Simulation summary

According to PBEsol, the band of the bend of OH bonded to three Y (the higher in wavenumber of 2 such; 6 modes per cell) on hydroxylated bixbyite-type Y₂O₃(111) (3.1 bridging OH nm⁻²) (A_cell = 1.9 nm²) (remark: such values missed their lab check in r2SCAN+rVV10) has a harmonic band position averaged over modes with intensities as weights of 570 cm-1.
At the RPBE at r²SCAN's lattice level, the Ca(Hf)-Si(Hf) associate in monoclinic HfO₂ in P2₁/c (charge -2, C1 symmetry, local vibrational mode: the highest of 2, mainly a stretch of O-Si) (remark: its lab check passed, but had no case like this; the structure may be metastable in r2SCAN) shows a harmonic wavenumber of 973 cm-1.
At the rev-vdW-DF2 level, the band of the wag of GeH2 bonded to two Ge (mixed with the twist of GeH2 bonded to two Ge; 2 modes per cell) at the reacting site before the step H* + H* → H2(g) (with both atoms from the first of two neighbouring top atoms that aren't dimerised (GeH-H and GeH-H); each site atom also has an outer H) on Ge(001)-(2×1):H surface (A_cell = 2.6 nm²) shows a harmonic band position averaged over modes with intensities as weights of 549 cm-1.
According to RPBE at r²SCAN's lattice, interstitial H next to interstitial H in beta-Si3N4 in P63/m (charge 0, C3h symmetry, local vibrational mode: the only one, mainly a stretch of H-H) has a harmonic wavenumber of 4431 cm-1.
At the RPBE at r²SCAN's lattice level, interstitial F next to interstitial O in diamond cubic Si in Fd-3m (charge -1, Cs symmetry, local vibrational mode: the highest of 2, an asymmetric Si-O-Si stretch) shows a harmonic mode frequency ω (64-site supercell, Brillouin zone sampled at one point) of 951 cm-1.
At the RPBE at r²SCAN's lattice level, F on O's site next to Hf on Si's site in α-quartz SiO2 in P3221 (charge +1, C1 symmetry, local vibrational mode: the only one found about its light atoms, mainly a stretch of Si-F, in a phonon gap) (remark: its lab check passed, but had no case like this; further local modes may be missing) shows a harmonic wavenumber of 902 cm-1.
At the PBEsol at r²SCAN's lattice level, the Oᵢ-Oᵢ associate in bixbyite In₂O₃ in Ia3̄ (charge 0, C1 symmetry, local vibrational mode: the 2nd highest of 2, mainly a stretch of O-O) (remark: its lab check passed, but had no case like this) shows a harmonic wavenumber of 910 cm-1.
At the ωB97X-D3(BJ) level, gaseous RhOCl⁺ (doublet, cation of: chlorooxorhodium) (remark: a ground state's spin is unsure) shows a harm. freq. (mode 1/3, ascending) of 128 cm-1, a harm. freq. (mode 2/3, ascending) of 465 cm-1 and a harm. freq. (mode 3/3, ascending) of 979 cm-1.
At the ωB97X-D3(BJ) level, gaseous WOBr (name: bromooxotungsten) shows a harm. freq. (mode 1/3, ascending) of 113 cm-1, a harm. freq. (mode 2/3, ascending) of 269 cm-1 and a harm. freq. (mode 3/3, ascending) of 1055 cm-1.
According to r2SCAN, N on S's site next to Ta on Mo's site in 2H-MoS2 in P63/mmc (2H polytype, at the measured lattice, charge 0, Cs symmetry, local vibrational mode: the 3rd highest of 4) has a harmonic wavenumber of 538 cm-1 and a ν̃_harm (¹⁴N → ¹⁵N at the defect's N) of 521 cm-1.
According to PBEsol at r²SCAN's lattice, the C(O)-Hf(Al) associate in α-Al₂O₃ (charge -1, C1 symmetry, local vibrational mode: the highest of 2) (remark: its lab check passed, but had no case like this) has a harmonic wavenumber of 1040 cm-1.
According to PBEsol, the band of the antisymmetric C-H stretch of CH3 bonded to Si (6 modes per cell) at the reacting site after the step O-H* + SiMe3(NMe2) → O-SiMe3* + HNMe2 on hydroxylated monoclinic ZrO2(-111), with 4.5 bridging OH per nm² (1.3 nm² cell) (remark: such values missed their lab check in r2SCAN+rVV10; the product may have lower forms) has a harmonic band position averaged over modes with intensities as weights of 3031 cm-1.